Relaxed structures from a DFT study of these cases:
- an N vacancy with added Cl near the interface of Si3N4 on Si(001)
- an N vacancy near the interface of Si3N4 on Si(001)

They can include metastable forms and reference structures, such as a clean host or a free molecule. Learned potentials proposed many of the starting structures, and made any amorphous part.

A periodic cell (ClH18N71Si163, charge +1, net moment 1 μB), relaxed in r2SCAN:
253
Lattice="11.5491 0 0 0 11.5491 0 0.5542 0.4135 28.1478" pbc="T T T"
N 6.841 3.525 0.021
N 11.382 5.019 0.074
Si 6.555 8.947 0.053
N 6.55 10.635 0.126
H 0.079 5.989 0.238
N 4.021 3.927 0.463
N 4.151 0.224 0.576
Si 9.705 0.45 0.798
Si 9.914 4.549 0.979
Si 9.706 8.455 0.982
Si 2.463 3.458 1.142
Si 5.626 3.795 1.211
Si 2.544 11.519 1.241
Si 2.809 7.726 1.323
Si 5.641 11.415 1.414
Si 5.203 7.832 1.55
Si 9.965 2.365 2.213
Si 2.119 5.665 2.338
Si 9.764 6.383 2.376
Si 5.879 5.806 2.504
Si 9.624 10.203 2.484
Si 5.99 1.919 2.574
Si 2.163 9.636 2.576
Si 2.265 1.806 2.704
Si 5.714 9.679 2.93
Si 8.035 2.167 3.717
Si 0.184 6.062 3.695
Si 0.202 2.153 3.781
Si 7.869 6.051 3.767
Si 0.099 9.888 3.761
Si 3.963 5.776 3.883
Si 7.822 9.852 3.953
Si 4.146 1.937 4.051
Si 3.839 9.738 4.219
Si 0.192 4.115 5.1
Si 7.934 4.083 5.109
Si 0.173 7.933 5.135
Si 0.172 0.231 5.182
Si 7.898 0.278 5.216
Si 7.857 7.889 5.236
Si 4.053 3.934 5.297
Si 3.955 7.704 5.315
Si 4.01 0.129 5.486
Si 9.84 4.066 6.5
Si 9.817 7.869 6.543
Si 9.819 0.192 6.583
Si 2.071 4.041 6.556
Si 6.029 4.042 6.554
Si 5.939 7.848 6.595
Si 2.028 7.856 6.608
Si 2.019 0.213 6.678
Si 6.02 0.199 6.673
Si 9.829 2.161 7.899
Si 9.833 5.953 7.915
Si 9.823 9.787 7.931
Si 2.052 2.163 7.976
Si 5.991 2.157 7.97
Si 2.071 5.942 7.953
Si 5.986 5.943 7.954
Si 2.08 9.781 7.963
Si 5.988 9.773 7.962
Si 4.024 2.167 9.282
Si 7.931 2.162 9.297
Si 11.7 2.164 9.336
Si 11.725 5.944 9.323
Si 4.028 5.971 9.28
Si 7.918 5.956 9.292
Si 4.035 9.794 9.289
Si 7.909 9.769 9.317
Si 11.73 9.766 9.336
Si 4.039 0.201 10.585
Si 7.92 0.208 10.596
Si 11.733 0.194 10.616
Si 4.025 4.08 10.669
Si 7.908 4.072 10.694
Si 11.732 4.074 10.727
Si 7.926 7.843 10.691
Si 11.746 7.837 10.72
Si 4.045 7.872 10.681
Si 2.124 0.225 11.944
Si 5.976 0.241 11.909
Si 5.948 4.086 12.025
Si 5.987 7.85 12.033
Si 9.826 11.699 11.97
Si 2.132 4.099 12.074
Si 9.817 4.085 12.079
Si 9.827 7.827 12.092
Si 2.135 7.861 12.088
Si 6.074 9.867 13.228
Si 2.171 2.127 13.337
Si 5.916 2.135 13.318
Si 9.831 2.084 13.278
Si 2.102 9.877 13.312
Si 9.842 9.793 13.368
Si 5.952 5.952 13.483
Si 9.808 5.95 13.551
Si 2.167 5.962 13.557
Si 4.129 9.976 14.465
Si 7.884 2.014 14.55
Si 11.767 2.062 14.602
Si 7.916 9.77 14.7
Si 11.757 9.835 14.742
Si 4.037 2.22 14.786
Si 7.836 5.871 14.9
Si 11.768 5.987 14.917
Si 4.104 6.015 14.995
Si 4.154 8.245 15.952
Si 7.95 11.74 15.991
Si 4.153 11.753 15.981
Si 11.659 0.252 16.079
Si 7.877 3.76 16.059
Si 11.675 3.878 16.055
Si 7.786 7.88 16.142
Si 11.842 7.99 16.226
Si 4.125 4.003 16.434
H 9.632 9.79 17.164
Si 2.154 11.54 17.17
Si 9.789 3.19 17.294
Si 9.753 8.296 17.304
Si 9.762 0.732 17.442
Si 2.361 8.593 17.375
Si 6.083 11.697 17.386
Si 1.95 3.904 17.51
Si 5.92 8.534 17.469
Si 6.193 3.248 17.645
N 6.082 10.136 18.188
N 2.099 10.178 18.233
N 6.26 1.57 18.444
Cl 2.56 1.789 18.461
N 2.756 7.363 18.532
N 5.643 7.367 18.729
H 6.394 6.692 18.843
N 9.754 4.05 18.854
H 11.583 7.186 18.905
H 6.808 10.082 18.918
N 6.632 4.341 18.964
N 1.309 4.543 18.993
N 3.992 5.084 19.448
Si 4.177 6.818 19.411
N 11.061 9.889 19.507
Si 1.348 7.335 19.556
Si 9.779 8.658 19.613
Si 9.811 11.116 19.589
Si 8.202 4.072 19.699
Si 11.272 4.188 19.739
Si 1.189 10.166 19.78
N 8.62 9.945 20.07
Si 6.393 1.678 20.221
Si 5.345 4.282 20.202
Si 2.457 4.928 20.311
Si 11.844 1.091 20.377
N 1.662 8.751 20.507
N 7.794 2.621 20.635
N 11.842 2.771 20.573
N 5.08 2.686 20.707
N 10.278 0.563 20.882
N 1.729 6.361 20.855
H 3.977 10.28 20.874
N 1.48 11.476 20.926
N 9.28 7.708 20.992
N 8.38 5.04 21.114
H 6.068 8.626 21.072
H 9.67 1.334 21.164
N 10.956 5.024 21.249
N 4.15 7.165 21.182
N 5.973 0.533 21.494
Si 2.583 7.764 21.535
H 6.5 5.777 21.609
Si 8.3 9.145 21.611
N 5.762 5.087 21.672
Si 9.604 6.122 21.701
N 3.064 4.356 21.821
N 6.575 9.167 21.772
N 3.962 10.381 21.89
Si 11.204 3.458 22.027
Si 8.244 3.594 22.031
Si 4.868 1.765 22.162
Si 4.272 5.701 22.226
Si 5.679 10.546 22.305
Si 2.631 11.443 22.292
N 3.156 1.547 22.368
N 9.734 2.805 22.426
H 11.573 8.783 22.517
Si 2.492 3.076 22.84
H 10.995 11.477 22.826
N 11.296 7.961 23.043
N 2.402 8.092 23.122
N 0.797 2.989 23.174
N 8.944 9.508 23.225
N 9.3 6.385 23.433
N 7.937 3.798 23.744
N 5.425 2.013 23.813
Si 9.811 8.065 23.841
N 10.881 11.476 23.84
N 8.204 0.928 23.858
Si 9.062 2.41 23.941
N 4.205 5.935 23.921
Si 1.095 7.419 23.927
N 2.102 10.823 23.864
N 6.035 10.806 24.009
N 1.35 5.774 24.067
Si 9.211 11.057 24.182
H 4.432 7.907 24.254
N 3.059 3.511 24.373
Si 2.661 9.227 24.36
Si 6.571 0.863 24.45
H 0.584 5.265 24.503
Si 8.378 5.315 24.5
Si 2.809 5.189 24.744
N 4.296 8.802 24.715
Si 11.965 2.724 24.823
Si 0.782 11.517 24.804
N 7.033 6.298 24.89
Si 5.487 5.628 25.024
N 10.26 2.497 25.08
Si 4.449 2.78 25.069
N 1.39 8.403 25.339
Si 5.552 9.753 25.303
N 1.272 1.474 25.534
N 10.087 8.384 25.562
N 5.22 4.125 25.786
N 11.942 4.075 25.874
N 8.79 10.822 25.856
N 9.109 4.873 26.023
N 6.565 1.001 26.19
N 11.885 10.689 26.175
N 3.908 1.717 26.312
Si 10.307 3.715 26.255
N 6.972 8.829 26.291
Si 11.655 9.012 26.283
Si 8.809 9.212 26.363
N 2.798 5.329 26.48
Si 6.756 7.067 26.454
N 4.739 10.569 26.53
N 5.182 6.504 26.572
Si 2.29 1.706 26.942
Si 5.025 0.626 27.004
H 4.038 10.025 27.017
Si 7.994 11.93 27.032
Si 1.401 4.564 27.147
Si 4.425 5.051 27.07
H 10.287 3.253 27.64
Si 8.572 5.074 27.69
N 7.782 6.575 27.695
Si 11.994 11.056 27.848
N 9.035 1.323 27.891
N 2.04 3.175 27.933
H 2.985 8.327 28.04
N 11.601 9.221 28.049
N 2.03 11.876 28.002
H 7.731 2.97 28.111
H 8.372 7.305 28.082
N 8.835 8.993 28.072

A periodic cell (ClH18N71Si163), relaxed in r2SCAN:
253
Lattice="11.5491 0 0 0 11.5491 0 0.5542 0.4135 28.1478" pbc="T T T"
N 6.844 3.523 0.02
N 11.389 5.034 0.071
Si 6.57 8.948 0.053
N 6.57 10.637 0.136
H 0.065 6.01 0.228
N 4.027 3.945 0.452
N 4.162 0.245 0.576
Si 9.71 0.446 0.824
Si 9.923 4.541 0.967
Si 9.714 8.447 0.992
Si 2.466 3.479 1.134
Si 5.627 3.799 1.205
Si 2.556 11.534 1.241
Si 2.814 7.731 1.313
Si 5.648 11.417 1.413
Si 5.208 7.831 1.541
Si 9.969 2.365 2.218
Si 2.117 5.673 2.331
Si 9.758 6.369 2.374
Si 5.879 5.805 2.501
Si 9.617 10.192 2.494
Si 5.99 1.921 2.571
Si 2.164 9.64 2.566
Si 2.267 1.822 2.695
Si 5.709 9.675 2.926
Si 8.034 2.162 3.716
Si 0.179 6.052 3.692
Si 0.204 2.149 3.781
Si 7.864 6.04 3.767
Si 0.098 9.879 3.758
Si 3.959 5.77 3.877
Si 4.144 1.931 4.045
Si 7.814 9.838 3.956
Si 3.834 9.727 4.215
Si 0.185 4.107 5.1
Si 7.926 4.072 5.11
Si 0.165 7.92 5.134
Si 0.17 0.221 5.176
Si 7.89 0.268 5.211
Si 7.848 7.875 5.238
Si 4.044 3.926 5.289
Si 3.948 7.693 5.313
Si 4.001 0.119 5.477
Si 6.016 4.022 6.547
Si 9.83 4.055 6.501
Si 9.807 7.852 6.545
Si 9.814 0.179 6.572
Si 2.063 4.026 6.552
Si 2.02 7.838 6.606
Si 5.929 7.828 6.596
Si 2.013 0.198 6.672
Si 6.009 0.181 6.663
Si 9.819 2.143 7.891
Si 5.968 5.915 7.948
Si 9.813 5.937 7.925
Si 9.813 9.776 7.923
Si 2.041 2.145 7.969
Si 5.974 2.135 7.96
Si 2.056 5.922 7.951
Si 2.07 9.765 7.958
Si 5.976 9.756 7.957
Si 4.01 2.14 9.277
Si 7.915 2.134 9.279
Si 11.688 2.142 9.327
Si 4.013 5.942 9.275
Si 7.888 5.922 9.3
Si 11.712 5.92 9.324
Si 11.717 9.748 9.329
Si 4.023 9.773 9.286
Si 7.898 9.755 9.309
Si 4.021 0.177 10.585
Si 7.898 0.192 10.592
Si 11.721 0.174 10.611
Si 4.01 4.048 10.663
Si 7.888 4.021 10.694
Si 11.72 4.043 10.724
Si 4.026 7.844 10.669
Si 7.89 7.826 10.674
Si 11.727 7.818 10.712
Si 2.106 0.196 11.946
Si 5.955 0.233 11.914
Si 5.928 4.037 12.025
Si 5.958 7.86 12.03
Si 9.808 11.674 11.956
Si 9.803 4.024 12.074
Si 2.12 4.056 12.07
Si 2.12 7.834 12.076
Si 9.79 7.769 12.059
Si 9.835 2.035 13.304
Si 9.773 9.738 13.302
Si 2.077 9.842 13.31
Si 5.987 9.88 13.256
Si 2.161 2.09 13.351
Si 5.854 2.099 13.36
Si 5.98 5.934 13.426
Si 2.158 5.929 13.53
Si 9.802 5.893 13.529
Si 7.857 1.995 14.534
Si 4.055 10.062 14.545
Si 11.78 1.966 14.642
Si 11.673 9.721 14.648
Si 7.87 9.749 14.666
Si 3.974 2.177 14.873
Si 7.839 5.844 14.888
Si 11.755 5.864 14.893
Si 4.144 6.009 14.891
Si 4.188 8.2 15.853
Si 11.622 11.616 16.019
Si 7.843 11.712 15.953
Si 7.899 3.73 16.059
Si 11.746 3.783 16.099
Si 7.798 7.87 16.121
Si 11.812 7.881 16.143
Si 3.901 11.762 16.224
Si 4.127 4.094 16.369
Si 2.342 8.585 17.159
H 9.696 9.72 17.196
Si 9.7 0.608 17.331
Si 9.814 3.118 17.286
Si 9.767 8.222 17.322
Si 5.922 8.538 17.423
Si 5.981 11.711 17.384
Si 1.856 11.103 17.455
Si 6.177 3.276 17.624
Si 2.042 3.959 17.57
N 6.045 10.134 18.164
N 6.235 1.588 18.436
Cl 2.91 2.3 18.532
N 2.833 7.486 18.463
H 6.407 6.658 18.746
N 5.701 7.388 18.703
N 9.775 4.014 18.838
H 11.694 7.429 18.855
H 6.762 10.077 18.902
N 6.634 4.362 18.956
N 1.286 4.746 18.964
N 1.282 11.607 19.045
Si 4.216 6.905 19.378
N 3.993 5.184 19.458
Si 1.456 7.556 19.494
Si 9.8 11.043 19.489
Si 8.215 4.064 19.668
Si 11.319 4.229 19.69
Si 9.725 8.601 19.66
N 11.018 9.764 19.692
N 8.577 9.939 20.079
Si 6.389 1.705 20.205
Si 5.342 4.342 20.196
Si 1.01 10.319 20.189
Si 0.525 1.105 20.312
Si 2.423 5.09 20.296
N 1.939 8.981 20.394
N 10.387 0.729 20.457
N 0.421 2.802 20.498
N 7.822 2.603 20.594
H 9.768 1.5 20.679
N 5.118 2.748 20.738
N 1.751 6.574 20.826
N 9.209 7.68 21.03
H 3.895 10.402 20.975
N 8.407 5.011 21.099
N 10.991 5.023 21.227
N 4.205 7.263 21.176
H 6.013 8.624 21.155
N 5.971 0.563 21.491
Si 2.668 7.923 21.524
N 1.202 11.499 21.493
H 6.518 5.828 21.602
Si 8.263 9.149 21.629
N 5.769 5.149 21.666
Si 9.611 6.097 21.699
N 3.036 4.478 21.801
N 6.543 9.195 21.814
Si 11.252 3.428 21.959
Si 8.297 3.555 21.989
N 3.937 10.469 21.994
Si 4.892 1.806 22.167
Si 4.284 5.783 22.203
Si 5.668 10.593 22.331
N 3.181 1.619 22.375
N 9.787 2.759 22.37
Si 2.613 11.525 22.488
H 11.547 8.909 22.619
Si 2.513 3.159 22.802
H 11.115 11.471 22.87
N 11.303 8.018 23.039
N 0.828 3.036 23.148
N 2.403 8.216 23.114
N 8.94 9.507 23.237
N 9.344 6.371 23.44
N 7.995 3.783 23.702
N 5.447 2.034 23.825
Si 9.818 8.063 23.843
N 8.232 0.932 23.864
Si 9.119 2.398 23.897
N 4.222 5.989 23.912
Si 1.117 7.482 23.903
N 10.905 11.461 23.87
N 1.379 5.837 24.039
N 6.053 10.836 24.033
N 2.192 10.89 24.069
Si 9.229 11.056 24.187
H 4.451 7.92 24.284
N 3.075 3.56 24.352
H 0.597 5.324 24.435
Si 2.692 9.266 24.43
Si 6.598 0.891 24.465
Si 8.403 5.296 24.483
Si 2.824 5.238 24.729
Si 12.004 2.77 24.793
N 4.32 8.808 24.759
N 7.061 6.291 24.879
Si 0.781 11.543 24.877
N 10.303 2.518 25.045
Si 5.502 5.65 25.007
Si 4.453 2.806 25.057
Si 5.577 9.773 25.317
N 1.399 8.425 25.353
N 1.262 1.518 25.563
N 10.098 8.388 25.569
N 5.229 4.149 25.773
N 11.96 4.124 25.845
N 8.796 10.829 25.863
N 9.111 4.851 26.018
N 6.587 1.03 26.207
Si 10.335 3.719 26.233
N 11.851 10.708 26.227
N 3.915 1.745 26.31
N 6.993 8.832 26.294
Si 11.661 9.022 26.302
Si 6.785 7.068 26.442
Si 8.823 9.22 26.366
N 2.813 5.362 26.471
N 4.773 10.591 26.549
N 5.207 6.52 26.564
Si 2.295 1.733 26.948
Si 5.037 0.657 27.002
H 4.076 10.048 27.042
Si 8.01 11.937 27.041
Si 1.411 4.595 27.129
Si 4.439 5.072 27.057
H 10.344 3.245 27.617
Si 8.581 5.062 27.679
N 7.805 6.571 27.687
N 9.058 1.324 27.897
N 2.045 3.206 27.926
Si 12.004 11.058 27.892
H 2.999 8.326 28.027
N 2.038 11.897 28.007
H 7.732 2.968 28.111
H 8.398 7.299 28.076
N 8.85 8.993 28.076
N 11.622 9.207 28.077

A periodic cell (ClH18N71Si163), relaxed in r2SCAN:
253
Lattice="11.5491 0 0 0 11.5491 0 0.5542 0.4135 28.1478" pbc="T T T"
N 6.852 3.515 0.023
Si 6.568 8.935 0.044
N 11.398 5.004 0.063
N 6.57 10.625 0.129
H 0.089 5.976 0.219
N 4.032 3.922 0.46
N 4.162 0.216 0.572
Si 9.717 0.445 0.798
Si 9.928 4.534 0.964
Si 9.716 8.453 0.978
Si 2.47 3.452 1.132
Si 5.634 3.79 1.21
Si 2.551 11.515 1.232
Si 2.811 7.724 1.321
Si 5.651 11.405 1.411
Si 5.207 7.828 1.542
Si 9.967 2.361 2.214
Si 2.119 5.662 2.334
Si 9.767 6.371 2.364
Si 5.879 5.802 2.503
Si 9.623 10.198 2.483
Si 5.989 1.913 2.575
Si 2.161 9.636 2.572
Si 2.263 1.804 2.698
Si 5.712 9.671 2.929
Si 8.032 2.167 3.72
Si 0.18 6.058 3.694
Si 0.199 2.153 3.784
Si 7.869 6.05 3.764
Si 0.095 9.887 3.763
Si 3.959 5.775 3.882
Si 4.14 1.937 4.049
Si 7.818 9.851 3.953
Si 3.834 9.738 4.217
Si 0.177 4.115 5.107
Si 7.922 4.084 5.114
Si 0.159 7.93 5.137
Si 0.161 0.231 5.185
Si 7.886 0.278 5.219
Si 7.847 7.888 5.237
Si 4.039 3.934 5.298
Si 3.942 7.705 5.317
Si 3.997 0.13 5.486
Si 9.82 4.073 6.513
Si 9.805 0.197 6.587
Si 2.055 4.044 6.562
Si 6.012 4.043 6.559
Si 5.925 7.849 6.598
Si 2.013 7.858 6.61
Si 9.801 7.872 6.552
Si 2.005 0.216 6.681
Si 6.005 0.2 6.676
Si 9.804 2.164 7.91
Si 9.801 5.962 7.936
Si 9.802 9.794 7.937
Si 2.029 2.166 7.982
Si 5.967 2.158 7.976
Si 2.044 5.946 7.96
Si 5.957 5.944 7.959
Si 2.058 9.785 7.967
Si 5.967 9.774 7.968
Si 3.997 2.17 9.29
Si 7.902 2.164 9.31
Si 11.675 2.17 9.344
Si 3.998 5.978 9.287
Si 7.875 5.967 9.315
Si 11.699 5.954 9.337
Si 4.011 9.801 9.295
Si 7.886 9.779 9.326
Si 11.706 9.775 9.342
Si 4.005 0.206 10.597
Si 7.88 0.212 10.616
Si 11.704 0.201 10.627
Si 3.988 4.085 10.675
Si 7.867 4.074 10.711
Si 11.701 4.08 10.738
Si 4.006 7.88 10.689
Si 7.877 7.865 10.712
Si 11.713 7.851 10.734
Si 5.931 0.259 11.935
Si 2.091 0.231 11.96
Si 5.902 4.096 12.04
Si 9.793 11.698 11.979
Si 2.099 4.102 12.088
Si 9.782 4.083 12.088
Si 9.786 7.819 12.099
Si 2.101 7.88 12.105
Si 5.931 7.906 12.06
Si 9.799 2.083 13.29
Si 5.845 2.15 13.35
Si 2.052 9.891 13.343
Si 5.945 9.919 13.301
Si 2.14 2.131 13.357
Si 9.773 9.784 13.366
Si 5.935 5.987 13.465
Si 9.793 5.942 13.569
Si 2.139 5.975 13.56
Si 7.835 2.031 14.539
Si 11.735 2.027 14.616
Si 4.005 10.116 14.604
Si 7.839 9.781 14.695
Si 11.684 9.794 14.732
Si 3.976 2.238 14.85
Si 7.809 5.886 14.901
Si 11.755 5.939 14.946
Si 4.1 6.08 14.958
Si 4.109 8.286 15.963
Si 7.784 11.753 15.965
Si 7.887 3.772 16.054
Si 11.738 3.815 16.097
Si 7.746 7.897 16.146
Si 11.518 11.741 16.052
Si 3.833 0.322 16.227
Si 11.816 7.956 16.23
Si 4.137 4.112 16.385
H 9.619 9.771 17.161
Si 9.8 3.168 17.276
Si 9.726 8.277 17.305
Si 9.613 0.694 17.368
Si 2.326 8.585 17.4
Si 5.923 11.744 17.39
Si 5.881 8.569 17.471
Si 6.191 3.289 17.632
Si 2.05 3.928 17.562
Si 1.722 11.674 17.579
N 6.024 10.173 18.188
N 2.033 10.104 18.272
N 6.241 1.605 18.439
Cl 2.995 2.292 18.646
N 2.739 7.376 18.576
N 5.633 7.4 18.735
N 9.783 4.051 18.827
H 6.371 6.704 18.804
H 6.772 10.14 18.894
N 6.656 4.368 18.962
N 1.313 4.691 18.961
H 11.559 7.189 18.971
Si 4.175 6.843 19.427
N 4.023 5.113 19.471
N 11.068 9.851 19.495
Si 9.831 11.091 19.505
Si 1.336 7.298 19.606
Si 9.791 8.642 19.615
Si 8.235 4.075 19.668
Si 11.321 4.215 19.691
Si 1.193 10.114 19.821
Si 0.531 1.101 20.077
N 8.646 9.953 20.088
Si 6.427 1.691 20.208
Si 5.386 4.314 20.214
Si 2.476 4.928 20.315
N 0.404 2.782 20.475
N 10.459 0.653 20.595
N 7.851 2.607 20.586
N 1.619 8.713 20.587
N 5.16 2.722 20.754
H 9.872 1.442 20.853
N 1.753 6.341 20.912
H 4 10.24 20.886
N 1.55 11.461 20.903
N 9.307 7.696 21.001
N 8.418 5.022 21.098
H 6.096 8.621 21.075
N 10.986 4.989 21.23
N 4.166 7.186 21.2
N 6.009 0.533 21.485
H 6.529 5.83 21.615
Si 2.593 7.748 21.568
Si 8.327 9.138 21.61
N 5.803 5.127 21.68
Si 9.64 6.096 21.691
N 3.112 4.35 21.821
N 6.604 9.157 21.779
Si 11.265 3.39 21.949
N 3.998 10.368 21.9
Si 8.313 3.559 21.986
Si 4.916 1.766 22.164
Si 4.3 5.711 22.222
Si 5.711 10.544 22.296
Si 2.661 11.436 22.273
N 3.205 1.537 22.362
N 9.793 2.745 22.372
H 11.605 8.744 22.491
Si 2.535 3.065 22.821
H 11.029 11.507 22.798
N 0.839 2.969 23.136
N 11.327 7.952 23.06
N 2.437 8.079 23.157
N 8.967 9.491 23.23
N 9.33 6.366 23.427
N 8.003 3.77 23.699
N 5.46 2.008 23.821
Si 9.835 8.048 23.836
N 10.904 11.471 23.812
N 8.235 0.909 23.852
Si 9.118 2.378 23.893
N 4.229 5.926 23.923
Si 1.122 7.415 23.947
N 2.129 10.818 23.861
N 6.063 10.801 24.006
N 1.375 5.769 24.069
Si 9.239 11.041 24.173
H 4.451 7.902 24.265
Si 6.603 0.857 24.448
N 3.08 3.498 24.369
Si 2.687 9.229 24.37
H 0.6 5.248 24.466
Si 8.408 5.285 24.476
Si 2.832 5.177 24.735
N 4.32 8.794 24.733
Si 12.004 2.72 24.786
Si 0.803 11.51 24.785
N 7.062 6.267 24.881
N 10.301 2.481 25.046
Si 5.511 5.612 25.017
Si 4.472 2.769 25.064
Si 5.579 9.749 25.297
N 1.414 8.402 25.359
N 1.296 1.467 25.518
N 10.106 8.368 25.563
N 5.242 4.112 25.786
N 11.968 4.063 25.853
N 8.816 10.811 25.854
N 9.124 4.835 26.009
N 6.59 0.991 26.191
Si 10.335 3.687 26.231
N 11.887 10.693 26.161
N 3.929 1.707 26.308
N 6.996 8.815 26.283
Si 11.668 9.013 26.28
Si 6.786 7.049 26.439
Si 8.828 9.2 26.356
N 2.821 5.32 26.474
N 4.773 10.56 26.534
N 5.212 6.49 26.568
Si 2.307 1.698 26.926
Si 5.046 0.619 27
H 4.067 10.016 27.011
Si 8.015 11.919 27.03
Si 1.419 4.554 27.13
Si 4.446 5.042 27.063
H 10.326 3.232 27.619
Si 8.59 5.051 27.673
N 7.813 6.559 27.681
Si 12.003 11.059 27.836
N 9.049 1.318 27.889
N 2.055 3.165 27.921
H 2.989 8.325 28.037
N 11.609 9.229 28.046
N 2.042 11.87 27.99
H 7.736 2.958 28.114
H 8.405 7.288 28.067
N 8.848 8.983 28.068
